Task: estimate the DFT-r2SCAN result for the Mn-O pair (Mn on Cu's site and interstitial O) in Cu in Fm-3m (108-site supercell, 1.85 Å apart, sharing 3 host neighbours, O beside 3 Cu).
Answer: V_rel(pair) − ΣV_rel(isolated defects) 1.8 Å^3, maximum displacement d_max of the host atoms 0.36 angstrom, Bader charge on Mn 0.89 e, minimum Mn-Cu distance 2.52 angstrom, distance of the manganese atom from its nominal lattice position 0.06 angstrom and Bader charge on O -1.09 e

Task: estimate the DFT-r2SCAN result for the O-S pair (both atoms off-center substitutionals on Ir sites) in cubic iridium in Fm-3m, No. 225 (108 sites, O–S distance 2.82 Å, site-to-site distance 2.72 Å, zero shared host neighbours, O 3-fold and S 4-fold coordinated by Ir).
Answer: V_rel(pair) − ΣV_rel(isolated defects) -0.7 Å^3, maximum displacement d_max of the host atoms 0.13 angstrom, Bader charge on O -0.81 e, minimum O-Ir distance 1.99 angstrom, distance of the oxygen atom from its nominal lattice position 1.18 angstrom and Bader charge on S -0.21 e

Task: estimate the DFT-r2SCAN result for a pair of substitutional titanium (replacing molybdenum) and interstitial boron atoms in cubic molybdenum in Im-3m, No. 229 (supercell of 108 sites, pair distance 4.81 Å, 1 shared host neighbour, B with 6 neighbouring Mo).
Answer: V_rel(pair) − ΣV_rel(isolated defects) 0.0 Å^3, maximum displacement d_max of the host atoms 0.43 angstrom, Bader charge on Ti 1.23 e, minimum Ti-Mo distance 2.71 angstrom, distance of the titanium atom from its nominal lattice position 0.10 angstrom and Bader charge on B -1.00 e

Task: estimate the DFT-r2SCAN result for the Cu-C pair (Cu on Rh's site and interstitial C) in Rh in Fm-3m (108-site supercell, 2.01 Å apart, sharing 4 host neighbours, C beside 5 Rh).
Answer: V_rel(pair) − ΣV_rel(isolated defects) -0.4 Å^3, maximum displacement d_max of the host atoms 0.10 angstrom, Bader charge on Cu 0.33 e, minimum Cu-Rh distance 2.64 angstrom, distance of the copper atom from its nominal lattice position 0.08 angstrom and Bader charge on C -0.59 e